Simulation summary

According to PBEsol on HSE06 geometries, the vacancy–vacancy complex (Vac$_{\mathrm{Si}}$–Vac$_{\mathrm{Si}}$) in diamond cubic Si (charge -1, spin 1/2, about Cs symmetry, nucleus: Si with 4 Si at 2.36 Å, 9.69 Å from the atom with the most spin) (remark: the ground state is unsure; may not be the lowest state of this charge; another electronic state than HSE06's; may be spin-contaminated; not the lowest state that a search found; the isotropic part lacks core polarization) has a ²⁹Si isotropic hf coupling (A$_{xx}$ + A$_{yy}$ + A$_{zz}$)/3 of 0.80 MHz and an anisotropic part b of the silicon-29 hyperfine interaction (where A∥ = a + 2b) of 0.18 MHz.